DFT results

Calculations on the reaction [C6H13F3NSi]* + Hf(NMe2)4 → NMe2* + [C6H13F3NSi]Hf(NMe2)3* (Hf(NMe2)4 = tetrakis(dimethylamido)hafnium) at a full inhibitor layer of (dimethylamino)dimethyl(3,3,3-trifluoropropyl)silane (bound by SiMe2(C2H4CF3)(NMe2) → SiC6H13NF3* + CH3*; 1.3 per nm²) on bare W(110) slab (1.48 nm² cell) with r²SCAN+rVV10 (remark: an unconfirmed saddle; the reference layer relaxed to a lower form) yield a shorter forming-or-breaking Hf-N distance at the TS of 2.37 angstrom, a longer active Hf-N distance in the transition state of 2.74 angstrom and a reacting N-W distance at the transition state of 2.32 angstrom.
Calculations on bis(ethylcyclopentadienyl)ruthenium adsorbed on a full inhibitor layer of aniline (bound by aniline → aniline*; 3.3 per nm²) on amorphous HfO2 surface with 6.7 F atoms per nm² (1.19 nm² cell) with r²SCAN+rVV10 (remark: one patch of a glass that a learned potential made; the slab has a lower form) yield a shortest hydrogen–fluorine distance, from the molecule to the surface of 2.24 angstrom, a z(Ru, precursor) − z(top heavy atom, undisturbed layer) of 1.9 angstrom and a net QTAIM (Bader) charge of the adsorbed species of 0.00 e.
Calculations on the reaction [C4H9S]* + Ru(tmm)(CO)3 → [C4H9S]Ru(tmm)(CO)2* + CO (Ru(tmm)(CO)3 = tricarbonyl(trimethylenemethane)ruthenium) at a full inhibitor layer of butanethiol (bound by BuSH → C4H9S* + H*; 4.4 per nm²) on clean NiSi(010) (Pnma setting, b the shortest axis) (1.13 nm² cell, gas at 10 Pa) with transition-state theory on rev-vdW-DF2//r²SCAN+rVV10 (remark: not checked against measurements; a higher saddle may lie on the way; from a constrained structure, not a true saddle; the slab has a lower form; with estimated vibrations) yield a log10 of the site-normalised net rate (s⁻¹) at 150 °C, parallel reactions not considered of -31.8, a log10 of the site-normalised net rate (s⁻¹) at 250 °C, parallel reactions not considered of -26.2 and a log10 of the site-normalised net rate (s⁻¹) at 350 °C, parallel reactions not considered of -22.4.
Calculations on diethylzinc adsorbed on a full inhibitor layer of aniline (bound by aniline + OH* → C6H6N* + H2O; 4.5 per nm²), less one molecule per cell, on amorphous Al2O3 with 7.2 OH/nm² (1.11 nm² cell, gas at 10 Pa) with transition-state theory on HSE06-D3(BJ)//r²SCAN+rVV10 (remark: not checked against measurements; crowded by its periodic images; one patch of a glass that a learned potential made; the slab has a lower form; with estimated vibrations) yield a common logarithm of the fraction of sites occupied by the intact molecule at equilibrium at 250 °C, disregarding reactions of -7.7.
With transition-state theory on HSE06-D3(BJ)//r²SCAN+rVV10, we obtain for the reaction N-H* + Ru(EtCp)2 → N-Ru(EtCp)* + EtCpH (Ru(EtCp)2 = bis(ethylcyclopentadienyl)ruthenium) on amorphous Si3N4 functionalized with fluorine at 4.3 atoms/nm² and NH at 4.3 groups/nm² (1.16 nm² cell, gas at 10 Pa) (remark: r2SCAN+rVV10 missed its lab check on sticking probabilities; crowded by its periodic images; its edge-sharing tetrahedra may be unusually reactive; one patch of a glass that a learned potential made; the product can fall back, so it assumes a further step that takes 1 s; the slab has a lower form) a log10 of the site-normalised net rate (s⁻¹) at 150 °C, parallel reactions not considered of -22.4, a log10 of the site-normalised net rate (s⁻¹) at 250 °C, parallel reactions not considered of -17.3, a log10 of the site-normalised net rate (s⁻¹) at 350 °C, parallel reactions not considered of -14.1 and a log10 of the site-normalised net rate (s⁻¹) at 450 °C, parallel reactions not considered of -12.1.
With transition-state theory on r²SCAN+rVV10, we obtain for the reaction MoF6 → MoF4* + F* + F* at a full inhibitor layer of (dimethylamino)trimethylsilane (bound by SiMe3(NMe2) → SiC5H14N* + ½ H2; 2.0 per nm²), less one molecule per cell, on bare Mo(110) (1.54 nm² cell, gas at 10 Pa) (remark: not checked against measurements; from a constrained structure, not a true saddle; other bonds change too; with estimated vibrations) a log10 of the site-normalised net rate (s⁻¹) at 250 °C, parallel reactions not considered of 4.2, a log10 of the site-normalised net rate (s⁻¹) at 400 °C, parallel reactions not considered of 4.1 and a log10 of the site-normalised net rate (s⁻¹) at 550 °C, parallel reactions not considered of 4.1.
Calculations on the reaction HfCl4 → HfCl3* + Cl* at a full inhibitor layer of butylphosphonic acid (bound by BuPO3H2 → PC4H10O3* + ½ H2; 5.4 per nm²), less one molecule per cell, on bare Co(0001) (1.47 nm² cell) with r²SCAN+rVV10 (remark: not checked against measurements; from a constrained structure, not a true saddle; the inhibitors move aside, over an unknown barrier; the top may be a constrained point on the way into the layer) yield a ΔE‡ relative to the separated reactants of -0.50 eV and a TS energy on the inhibited surface relative to that on the uninhibited surface, each at its best site of 1.57 eV.
Calculations on the reaction [C6H5N]H* + AlH3(NMe3) → [C6H5N]AlH2(NMe3)* + H2 (AlH3(NMe3) = trihydrido(trimethylamine)aluminium) at a full inhibitor layer of aniline (bound by aniline → C6H6N* + ½ H2; 4.5 per nm²) on pristine TiN(100) (1.78 nm² cell) with rev-vdW-DF2//r²SCAN+rVV10 (remark: not checked against measurements; its electronic state is in doubt) yield an activation barrier relative to the adsorbed state of 2.34 eV.
Calculations on the reaction O-H* + HfCl4 → O-HfCl3* + HCl at a full inhibitor layer of trimethoxy(propyl)silane (bound by Si(nPr)(OMe)3 + H* → SiC5H13O2* + CH4O; 2.0 per nm²), less one molecule per cell, on amorphous WO3 with an OH density of 4.1 nm⁻², as a model of native W oxide (1.46 nm² cell, gas at 10 Pa) with transition-state theory on optB88-vdW//r²SCAN+rVV10 (remark: not checked against measurements; an unconfirmed saddle; one patch of a glass that a learned potential made; other bonds change too; with estimated vibrations) yield a log10 of the site-normalised net rate (s⁻¹) at 150 °C, parallel reactions not considered of -2.3, a log10 of the site-normalised net rate (s⁻¹) at 250 °C, parallel reactions not considered of 0.6 and a log10 of the site-normalised net rate (s⁻¹) at 350 °C, parallel reactions not considered of 1.8.
Calculations on the reaction Rh(acac)3 → Rh(acac)2* + acac* (Rh(acac)3 = tris(acetylacetonato)rhodium) at a full inhibitor layer of aniline (bound by aniline → C6H6N* + ½ H2; 1.9 per nm²) on bare Ru(0001) slab (1.57 nm² cell) with r²SCAN+rVV10 yield a shorter forming-or-breaking Rh-O distance at the TS of 2.55 angstrom, a longer active Rh-O distance in the transition state of 3.09 angstrom, a reacting Rh-Ru distance at the transition state of 2.41 angstrom and a reacting O-Ru distance at the transition state of 2.25 angstrom.
Calculations on the reaction Si-H* + GeCl4 → Si-GeCl3* + HCl on hydrogen-terminated silicon (110) surface with one H atom on each topmost Si (1.25 nm² cell) with HSE06-D3(BJ)//r²SCAN+rVV10 (remark: not checked against measurements) yield an energy change of reaction from isolated reactants to adsorbed products of -0.46 eV, a reaction energy between isolated reactants and isolated products of -0.19 eV and a reaction energy for desorption of the gaseous product of 0.26 eV.
Calculations on the reaction Mo(CO)6 → Mo(CO)5* + CO on OH-terminated α-cristobalite SiO2(101) (single silanols, 4.9 OH/nm²) (1.63 nm² cell, gas at 10 Pa) with transition-state theory on HSE06-D3(BJ)//r²SCAN+rVV10 (remark: r2SCAN+rVV10 missed its lab check on sticking probabilities) yield an Arrhenius activation energy referenced to the adsorbed state at 250 °C of 1.32 eV, a log10 of the first-order rate constant for reaction of the adsorbed species, in s⁻¹, at 250 °C of 0.2, a decadic logarithm of the reverse reaction rate constant, k in s⁻¹, at 250 °C of 5.8 and a log10 of the reaction probability per surface collision at 250 °C of -11.6.
Calculations on MoCl5 adsorbed on a full inhibitor layer of ethanol (bound by EtOH → C2H5O* + H*; 5.1 per nm²), less one molecule per cell, on clean TiSi2(001) with the C54 structure (1.57 nm² cell) with rev-vdW-DF2//r²SCAN+rVV10 (remark: not checked against measurements; the slab has a lower form) yield an energy change on adsorption of the intact molecule (negative if bound) of -2.19 eV.
With transition-state theory on rev-vdW-DF2//r²SCAN+rVV10, we obtain for the reaction Ru(EtCp)2 → C14H17Ru* + H* (by C-H scission; Ru(EtCp)2 = bis(ethylcyclopentadienyl)ruthenium) at a full inhibitor layer of p-toluidine (bound by toluidine → C7H8N* + ½ H2; 4.0 per nm²) on bare Cu(111) (1.48 nm² cell, gas at 10 Pa) (remark: not checked against measurements; with estimated vibrations) an Arrhenius activation energy referenced to the adsorbed state at 250 °C of 2.49 eV, a log10 of the first-order rate constant for reaction of the adsorbed species, in s⁻¹, at 250 °C of -10.1, a decadic logarithm of the reverse reaction rate constant, k in s⁻¹, at 250 °C of 7.6 and a log10 of the reaction probability per surface collision at 250 °C of -24.0.
With transition-state theory on rev-vdW-DF2//r²SCAN+rVV10, we obtain for the reaction MoOF3* + H2 → MoHOF2* + HF on hydroxylated monoclinic ZrO2(-111), with 4.5 bridging OH per nm², carrying the product of O-H* + MoOF4 → O-MoOF3* + HF (1.33 nm² cell, gas at 10 Pa) (remark: not checked against measurements; the saddle may be that of another motion) a decadic logarithm of the reverse reaction rate constant, k in s⁻¹, at 250 °C of 11.2 and a log10 of the reaction probability per surface collision at 250 °C of -14.6.
Calculations on the reaction O-H* + Ru(EtCp)2 → O-Ru(EtCp)* + EtCpH (Ru(EtCp)2 = bis(ethylcyclopentadienyl)ruthenium) at a full inhibitor layer of (dimethylamino)trimethylsilane (bound by SiMe3(NMe2) + H* → SiC3H9* + C2H7N; 2.8 per nm²), less one molecule per cell, on OH-covered wurtzite CoO(0001) (5.7 bridging OH/nm²) as a model for the native oxide on Co (1.40 nm² cell) with r²SCAN+rVV10 yield a reacting H-C distance at the transition state of 1.39 angstrom, a reacting Ru-O distance at the transition state of 2.30 angstrom, a reacting O-H distance at the transition state of 1.24 angstrom, a transition-state Ru···C separation, minimum of 5 reacting pairs of 2.36 angstrom and a longest reacting Ru–C bond distance in the transition-state structure, of 5 of 3.56 angstrom.
With transition-state theory on optB88-vdW//r²SCAN+rVV10, we obtain for bis(ethylcyclopentadienyl)ruthenium adsorbed on a full inhibitor layer of butanethiol (bound by BuSH + OH* → C4H9S* + H2O; 3.8 per nm²), less one molecule per cell, on model Ru native oxide: disordered RuO2 overlayer on Ru(0001), 3.8 OH per nm² (1.57 nm² cell) (remark: not checked against measurements; its electronic state is in doubt; one patch of a glass that a learned potential made; the reference layer relaxed to a lower form; with estimated vibrations) an Arrhenius activation energy for molecular desorption (250 °C) of 1.04 eV, a log10 k_des (k_des in s⁻¹) for desorption of the intact molecule at 150 °C of 5.9, a log10 k_des (k_des in s⁻¹) for desorption of the intact molecule at 250 °C of 8.2 and a log10 k_des (k_des in s⁻¹) for desorption of the intact molecule at 350 °C of 9.8.
With transition-state theory on HSE06-D3(BJ)//r²SCAN+rVV10, we obtain for the reaction Ge-H* + Ru(EtCp)2 → Ge-Ru(EtCp)* + EtCpH (Ru(EtCp)2 = bis(ethylcyclopentadienyl)ruthenium) on Ge(100)-(2×1) with H-Ge-Ge-H surface dimers (one H per dimer atom) (1.28 nm² cell, gas at 10 Pa) (remark: r2SCAN+rVV10 missed its lab check on sticking probabilities; a lower path may exist; with estimated vibrations) a log10 of the first-order rate constant for reaction of the adsorbed species, in s⁻¹, at 250 °C of -3.3.
With transition-state theory on optB88-vdW//r²SCAN+rVV10, we obtain for the reaction MoCl5 → MoCl4* + Cl* at a full inhibitor layer of pyridine (bound by pyridine → C5H4N* + ½ H2; 5.2 per nm²), less one molecule per cell, on bare cubic-phase TaN(100) with a distortion (1.54 nm² cell, gas at 10 Pa) (remark: not checked against measurements; each molecule is taken to wait as the bound ion; from a constrained structure, not a true saddle; its electronic state is in doubt; the adsorbed precursor is ionized, so this holds only at about one per cell; the ideal slab's distortion is peculiar to this cell; the product can fall back, so it assumes a further step that takes 1 s; the top may be a constrained point on the way into the layer; with estimated vibrations) a log10 of the site-normalised net rate (s⁻¹) at 250 °C, parallel reactions not considered of 0.3, a log10 of the site-normalised net rate (s⁻¹) at 400 °C, parallel reactions not considered of -0.4 and a log10 of the site-normalised net rate (s⁻¹) at 550 °C, parallel reactions not considered of -1.1.
With rev-vdW-DF2//r²SCAN+rVV10, we obtain for the reaction BuPO3H2* → BuPO3H2 at a full inhibitor layer of butylphosphonic acid (bound by BuPO3H2 + OH* → PC4H10O3* + H2O; 3.4 per nm²) on amorphous MoO3 with 4.1 OH per nm² (a model of molybdenum's native oxide) (1.46 nm² cell) (remark: r2SCAN+rVV10 missed its lab check on layers' densities and losses; one patch of a glass that a learned potential made) a ΔE_rxn to the separated products of 2.17 eV.
Calculations on H2 adsorbed on O-MoOCl3*-bearing amorphous InGaZnO4 surface with 6.9 OH per nm², made by O-H* + MoOCl4 → O-MoOCl3* + HCl (1.16 nm² cell) with r²SCAN+rVV10 (remark: one patch of a glass that a learned potential made; the precursor's own reaction is doubtful; the reference surface relaxed to a lower form; the slab has a lower form) yield an adsorption-induced change in cell dipole moment, positive with the positive end outward of -0.05 e Å and a zero-point correction to the adsorption energy, ΔE_ZPE of 0.07 eV.